Calculated properties

## HfB₂ (hafnium diboride) [P6/mmm], AlB₂ prototype, [2-1-10] tensile loading, all other stresses zero
r2SCAN results
remark: past the first instability in r2SCAN
distance between the B-B neighbours that the load stretches most (at 27.5% tensile strain): 2.219 Å
distance between the B-B neighbours that the load stretches most (at 30% tensile strain): 2.253 Å
distance between the B-B neighbours that the load stretches most (at 32.5% tensile strain): 2.288 Å

## the reaction Ru(dmbd)* → Ru(CH3C(CH)C(CH2)CH3)* + H* on Al/Ru-terminated RuAl(110), dmbd: 2,3-dimethylbutadiene
rev-vdW-DF2 results
remark: the barrier may be too low, as DFT didn't follow the whole path
C-H distance in the transition state (breaking bond): 1.67 Å
magnitude of the transition state's imaginary frequency (rigid slab): 692 cm-1
net Bader charge on the adsorbate in the transition state: -0.79 e
zero-point correction to the forward barrier: -0.19 eV

## Cl:CdS in the wurtzite (P6₃mc) structure at [Cl] = 5.5×10²⁰ cm⁻³, i.e. 2.78% of the S sites, neutral dopants in a periodic supercell, lattice constants fixed at the undoped r2SCAN+rVV10 values, without SOC
LAK on r²SCAN geometries results
remark: not checked against measurements
Fermi level above the conduction band edge (undoped host with as many electrons in jellium): 0.887 eV

## Pd5/Rh(111), lowest-energy 3D or upright configuration
PBEsol results
shortest Pd-Pd distance within the cluster: 2.60 Å
shortest distance to a surface Rh atom: 2.55 Å
net Bader charge on the cluster: -0.15 e
net Hirshfeld spin moment on the cluster: 0.0 μB
adhesion energy against the free cluster frozen in this shape (positive if bound): 9.84 eV